Formula; Space group; Case; Method; Result
Hf2GeTe2; P-3c1; scheme: MBD-FI, parts: layers; HSE06 without dispersion (on r²SCAN+D4's structures); exfoliation energy in HSE06 without a dispersion term 0.5 meV/Å²
Rb2PtI6; Fm-3m; -; vdW-DF-cx; energy of formation -0.8 eV/atom